Computed values

Task: estimate the HSE06 on r²SCAN geometries result for an O atom (bonded to 1 In, 1 Ga and 1 Zn; 2.87 Å from the defect) at an O vacancy (charge +2; the missing O was bonded to 3 In and 1 Ga; nearest metals In at 2.2 Å, Ga at 2.4 Å, In at 2.4 Å, In at 2.6 Å and Ga at 3.4 Å) in amorphous form of InGaZnO₄ (remark: such values missed their lab check; a learned potential made the glass).
Answer: electric quadrupole coupling constant C_Q of the O-17 nucleus 5.79 MHz